Calculated properties

## VCSi (Fdd2), at 1.5 GPa
AM05 results
density of electronic states g(E) within roughly 0.2 eV on either side of the Fermi level: 0.539 states/eV per atom

## B2 AuCd (Pm-3m)
LDA+SOC results
density of electronic states g(E) within roughly 0.2 eV on either side of the Fermi level: 0.242 states/eV per atom
mean Fermi velocity ⟨vF⟩: 14.90 10⁵ m/s

## SnAl2 (Immm)
WC results
density of electronic states g(E) within roughly 0.2 eV on either side of the Fermi level: 0.452 states/eV per atom
mean Fermi velocity ⟨vF⟩: 13.88 10⁵ m/s

## Ti2Ge2TeO (P4mm), on the lattice of Zr2Ge2TeO
DFT (PBE) results
remark: doubtful
density of electronic states g(E) within roughly 0.2 eV on either side of the Fermi level: 0.262 states/eV per atom

## SnZrSSe3 (Pm)
r2SCAN+D3(BJ) results
remark: doubtful
density of electronic states g(E) within roughly 0.2 eV on either side of the Fermi level: 0.073 states/eV per atom

## ordered HgS0.5Se0.5 (Amm2), at the lattice parameters of Pb2SSe
r2SCAN meta-GGA results
remark: doubtful
density of electronic states g(E) within roughly 0.2 eV on either side of the Fermi level: 0.147 states/eV per atom

## FeVO3 (R3c), (0001)-plane biaxial strain: +3%
r2SCAN meta-GGA results
density of electronic states g(E) within roughly 0.2 eV on either side of the Fermi level: 0.922 states/eV per atom
electron spin polarization in an energy window around EF: 5.39 %
maximum atom-resolved spin moment: 3.888 Bohr magnetons
half-trace of the in-plane stress tensor (compression negative): 10.15 GPa

## TiTaMo2 (Fm-3m)
DFT (PBE) results
density of electronic states g(E) within roughly 0.2 eV on either side of the Fermi level: 1.218 states/eV per atom
mean Fermi velocity ⟨vF⟩: 4.855 10⁵ m/s
Voigt–Reuss–Hill shear modulus: 45.23 GPa
Young's modulus (Voigt–Reuss–Hill average): 126.2 GPa
elastic modulus C11: 283.4 GPa
elastic modulus C12: 157.6 GPa

## Pb2TaSnO6 (P4/mmm), P = 2.5 GPa
r2SCAN+rVV10 results
density of electronic states g(E) within roughly 0.2 eV on either side of the Fermi level: 0.286 states/eV per atom

## Ge2MnSe4, two-dimensional structure
DFT (PBEsol) results
density of electronic states g(E) within roughly 0.2 eV on either side of the Fermi level: 0.341 states/eV per atom
electron spin polarization in an energy window around EF: 11.95 %
maximum atom-resolved spin moment: 3.453 Bohr magnetons

## Hf2N (P42/mnm), +3.6% biaxial strain in the (001) plane, other dimensions held
DFT (PBEsol) results
density of electronic states g(E) within roughly 0.2 eV on either side of the Fermi level: 0.442 states/eV per atom
E_strained − E_unstrained: 54.87 meV per atom
half-trace of the in-plane stress tensor (compression negative): 14.83 GPa

## body-centered cubic Ru
r2SCAN meta-GGA results
density of electronic states g(E) within roughly 0.2 eV on either side of the Fermi level: 1.790 states/eV per atom
mean Fermi velocity ⟨vF⟩: 3.999 10⁵ m/s

## MoCo2Al (P4/mmm)
DFT (PBE) results
density of electronic states g(E) within roughly 0.2 eV on either side of the Fermi level: 0.865 states/eV per atom
mean Fermi velocity ⟨vF⟩: 2.571 10⁵ m/s
electron spin polarization in an energy window around EF: -6.42 %

## MoNbSe4 (P-6m2), at 2 GPa
GFN1-xTB (tight binding) results
density of electronic states g(E) within roughly 0.2 eV on either side of the Fermi level: 0.789 states/eV per atom

## ordered CoP0.5As0.5 (P-6m2)
DFT (PBE) results
density of electronic states g(E) within roughly 0.2 eV on either side of the Fermi level: 0.584 states/eV per atom
mean Fermi velocity ⟨vF⟩: 4.901 10⁵ m/s

## hcp Ag, (0001)-plane biaxial strain: -2%
DFT (PBE) results
density of electronic states g(E) within roughly 0.2 eV on either side of the Fermi level: 0.290 states/eV per atom
mean Fermi velocity ⟨vF⟩: 13.32 10⁵ m/s
half-trace of the in-plane stress tensor (compression negative): -3.472 GPa

## ZrVWC2 (R3m)
DFT (PBEsol) results
density of electronic states g(E) within roughly 0.2 eV on either side of the Fermi level: 0.335 states/eV per atom

## Co2Ni2Mn (R-3m)
DFT (PBEsol) results
density of electronic states g(E) within roughly 0.2 eV on either side of the Fermi level: 1.629 states/eV per atom
electron spin polarization in an energy window around EF: -24.77 %
maximum atom-resolved spin moment: 0.854 Bohr magnetons

## RuCo2Ag (P3m1)
DFT (PBE) results
density of electronic states g(E) within roughly 0.2 eV on either side of the Fermi level: 0.970 states/eV per atom
mean Fermi velocity ⟨vF⟩: 3.073 10⁵ m/s
electron spin polarization in an energy window around EF: -9.16 %
maximum atom-resolved spin moment: 1.738 Bohr magnetons
Drude plasma energy ħω_p averaged over directions: 5.223 eV
Drude plasma frequency for light polarized in the basal plane: 5.879 eV

## PtCoGeSi (Pmc2_1), -1.5% [100] uniaxial strain
DFT (PBE) results
density of electronic states g(E) within roughly 0.2 eV on either side of the Fermi level: 0.277 states/eV per atom
E_strained − E_unstrained: 1.258 meV per atom
stress along the uniaxial loading direction (positive for tension): -1.471 GPa

## Ag2Cd (I4/mmm), (001)-plane biaxial strain: -1.5%
WC results
density of electronic states g(E) within roughly 0.2 eV on either side of the Fermi level: 0.289 states/eV per atom

## MgSiAs2 (R-3m)
SCAN results
density of electronic states g(E) within roughly 0.2 eV on either side of the Fermi level: 0.361 states/eV per atom
mean Fermi velocity ⟨vF⟩: 6.753 10⁵ m/s

## Au3CdPb (P3m1), -1.5% [11-20] uniaxial strain
DFT (PBE) results
density of electronic states g(E) within roughly 0.2 eV on either side of the Fermi level: 0.288 states/eV per atom

## TiNbCAl (R3m), on the lattice of TiNbCSi
MS2 results
density of electronic states g(E) within roughly 0.2 eV on either side of the Fermi level: 0.322 states/eV per atom
mean Fermi velocity ⟨vF⟩: 3.609 10⁵ m/s